Within r2SCAN meta-GGA, Tb5Ir4Ge10 (P4/mbm) is found to have an energy of formation of -0.9 eV per atom.

Within r²SCAN + SOC, monoclinic TlGaBr4 (P2_1/c) is found to have a valence spin splitting of 0.00 meV, a valence spin splitting coefficient α of 0.00 eV Å, a conduction spin splitting of 0.00 meV and a conduction spin splitting coefficient α of 0.00 eV Å.